DFT results

crystal & space group & case & method & remark & result & experimental value \\
\hline
Be₃SnTe₄ & No. 6 & - & r²SCAN+rVV10 & - & formation energy from the elements -0.3 eV/atom & - \\
Hf2GeN4 & Fd-3m & (210) surface & r2SCAN & - & surface energy per unit area 1.7 J/m^2 & - \\
Li3Nb4Ru3RhGe4 & P-43m & - & HSE06 & - & formation energy from the elements -0.6 eV/atom & - \\
BiKP₂Se₆ & No. 4 & - & r2SCAN & - & modulus of elasticity in shear 8 GPa; tensile modulus 21 GPa & - \\
MgO₁₂Sn₆ & No. 148 & - & r2SCAN & - & smallest principal plasma frequency ħω_p 2.32 eV; intermediate principal plasma energy normalized to the largest 1; flat-surface solar absorptance 68 %; daylight transmittance at a film thickness of 10 nm 96 %; LSPR quality factor −ε′/ε″ (λ = 633 nm) 0.00; optical reflectivity at a wavelength of 633 nm 4 % & - \\
half-Heusler BiNiY & - & temperature: 300 & r2SCAN & - & max. principal κ_L (300 K, BTE, r2SCAN) 7.40 W m-1 K-1; average lattice thermal conductivity κ_L at room temperature without isotope scattering (Boltzmann transport equation, r2SCAN) 7.46 W m-1 K-1; four-phonon (4ph) share of scattering among the phonons responsible for heat transport at room temperature from the Peierls–Boltzmann equation in r2SCAN 5.7 %; Λ at κ_cum/κ_L = 0.5 (r2SCAN phonon BTE, 300 K) 33.1 nm; BTE-calculated LTC along the a axis at room temperature using r2SCAN 7.40 W m-1 K-1; κ_L along b at room temperature (r2SCAN, phonon BTE) 7.40 W m-1 K-1 & - \\
Hg₃O₁₂SrTi₄ & No. 146 & - & r²SCANh & - & cell volume per atom 11 Å³/atom & - \\
CdGaSbS & Pmn21 & - & r²SCAN+rVV10 & - & formation energy from the elements -0.5 eV/atom & - \\
B₂Rh₂Sr & No. 70 & spin-orbit: if heavy & anisotropic Eliashberg theory in r²SCAN & - & anisotropic Eliashberg Tc with the r2SCAN functional (incl. SOC correction, if any) 0.0 K & - \\
HoCuAsO & P4/nmm & - & r2SCAN & 4f levels left out & calculated energy gap 0.0 eV & - \\
Cs₂Pd₃PtSe₆ & No. 166 & temperature: 300, carriers: electrons, doping: 19 & strained cells' stresses (r²SCAN+rVV10) & - & longitudinal elastic stiffness given to AMSET 51 GPa & - \\
CuRbS₃Te & No. 198 & - & r²SCAN+rVV10 & - & modulus of elasticity in shear 5 GPa; tensile modulus 13 GPa & - \\
PoSn₅Te₄ & No. 160 & - & HSE06 & - & calculated E_g (direct) 0.27 eV & - \\
AlBa₂BiO₆ & No. 225 & start: HSE06, carriers: electrons & G₀W₀@HSE06, with spin-orbit coupling where it matters, at 300 K & - & electron DOS effective mass (G0W0) 0.20 m0 & - \\
Hf₂O₃ (hafnium sesquioxide) & No. 115 & - & r2SCAN & - & cell volume per atom 11 Å³/atom & - \\
Sn₂Te₅Y₅ & No. 139 & - & PBEsol & - & formation energy from the elements -1.2 eV/atom & - \\
Ca₃MgN₆Ta₂ & No. 12 & - & r2SCAN & - & K_0 172 GPa & - \\
Ag₂GeO₃ (silver metagermanate) & No. 19 & temperature: 300 & Boltzmann equation in PET-MAD, on a structure that the potential relaxed and DFT didn't & - & Tr(κ_L)/3 at room temperature (BTE, ML interatomic potential) 1.35 W m-1 K-1; lattice contribution to the thermal conductivity at room temperature, maximum over all directions (Boltzmann transport, machine-learnt potential) 1.55 W m-1 K-1; lowest directional lattice thermal conductivity at room temperature from the Boltzmann transport equation with a machine-learning interatomic potential 1.18 W m-1 K-1; lattice thermal conductivity anisotropy ratio κ_max/κ_min at room temperature (BTE, machine-learned potential) 1.31; average lattice thermal conductivity without isotope scattering at room temperature from the Boltzmann transport equation with a machine-learned interatomic potential 1.35 W m-1 K-1; mean relative phonon linewidth at room temperature (BTE, machine-learning potential) 4.41 % & - \\
Ta9VO25 & I-4 & - & r²SCAN, without spin-orbit coupling, over all directions & - & CBM effective mass 2.35 m0 & - \\
LuPt₃Sc₂ & No. 65 & - & r2SCAN & - & K_0 145 GPa & - \\
Hg₆Rb₂S₇ & No. 102 & - & r²SCAN+rVV10 & - & formation energy from the elements -0.5 eV/atom & - \\
Ba₂BeTe₃ & No. 62 & - & r2SCAN & - & cell volume per atom 35 Å³/atom & - \\
CN₂Ta₂W & No. 156 & - & r2SCAN & - & cell volume per atom 11 Å³/atom & - \\
(001)-oriented Ho₄Sb₃ surface & No. 139 & alternative termination & PBEsol & - & surface energy per unit area 0.8 J/m^2 & - \\
HfMgO₆Te & No. 102 & - & r2SCAN & - & formation energy from the elements -2.5 eV/atom & - \\
(001)-oriented CaLu₂O₄ surface & No. 62 & - & r2SCAN & - & surface energy per unit area 1.1 J/m^2 & - \\
Zn₃As₂ (zinc arsenide) & No. 34 & - & r²SCANh & - & calculated energy gap 0.3 eV & Zn3As2 (phase not stated): band gap 0.9 eV \\
Cu3GeTa2NbO11 & C2/c & - & r2SCAN & - & modulus of elasticity in shear 58 GPa; tensile modulus 159 GPa & - \\
Be₈CoNi₄ & No. 139 & - & r2SCAN & - & cell volume per atom 8 Å³/atom & - \\
CuO₅Sc₃ & No. 55 & - & r²SCAN+U & - & K_0 155 GPa & - \\
(101̄1)-oriented AuGaMg surface & No. 189 & - & r²SCAN+rVV10 & - & surface energy per unit area 1.0 J/m^2 & - \\
Be₂Pd & No. 194 & spin-orbit: if heavy & r2SCAN & - & ω_log 25.9 meV; intrinsic London penetration depth from r²SCAN, with any correction for spin-orbit coupling 43 nm; coherence length ξ of the defect-free superconductor from r2SCAN, with any correction for spin-orbit interaction 2775 nm; λ × mean-squared phonon energy from r2SCAN (SOC correction included, if any) 633 meV² & - \\